First-principles data

crystal  theory  specific interfacial energy [J/m²]
NiAl on 3C-SiC(001)  r2SCAN  2.27
HfNi2Ga on a 4H-SiC(0001) substrate  r2SCAN  1.43
Ta2Se on H-terminated diamond(001)  r2SCAN  0.41
ErSb on InGaAs2(110)  r2SCAN  -0.39
Ni2In3 on a CdS(0001) substrate  r2SCAN  0.41
ErSi on CdTe(110)  r2SCAN  0.01
WSi2 on a BP(110) substrate  r2SCAN  2.35
YH2 on a Si(100) substrate  r2SCAN  0.09
HfN on AlP(001)  r2SCAN  1.23
ScPt on 3C-SiC(110)  r2SCAN  1.32
Ta on a diamond(110) substrate  r2SCAN  2.85
Be on an InP(100) substrate  r2SCAN  1.44
NbPd3 on a diamond(100) substrate  r2SCAN  4.21
TaMoN on a SiGe(100) substrate  r2SCAN  0.88
ScIr2 on a ZnO(0001) substrate  r2SCAN  -2.38
TiIr3 on a SiGe(110) substrate  r2SCAN  0.06
GdSi on a Ga2AsSb(001) substrate  r2SCAN  -0.14
In on a 4H-SiC(000-1) substrate  r2SCAN  1.48
AuAl2 on a 6H-SiC(0001) substrate  r2SCAN  1.93
BeCo on a ZnO(0001) substrate  r2SCAN  -0.75
CrSi on a Si(111) substrate, with segregated Ag  r2SCAN  1.05
Ba on a BAs(110) substrate  r2SCAN  -1.11
FeCo2Si on a 4H-SiC(0001) substrate  r2SCAN  3.48
WSi2 on a Si(100) substrate, with segregated Te  r2SCAN  1.73
Hf2Ga on an AlGaN2(10-10) substrate  r2SCAN  -0.77
TaV2 on a c-BN(110) substrate  r2SCAN  2.82
YCu5 on an AlN(0001) substrate  r2SCAN  1.54
CoSi on a Si(100) substrate, with segregated Ga  r2SCAN  1.50
NbPd3 on a Si(110) substrate  r2SCAN  -0.21
ScSi on a Si(110) substrate, with segregated C  r2SCAN  1.17
IrSi on an AlGaAs2(110) substrate  r2SCAN  1.35
YSn3 on a SiGe(100) substrate  r2SCAN  0.16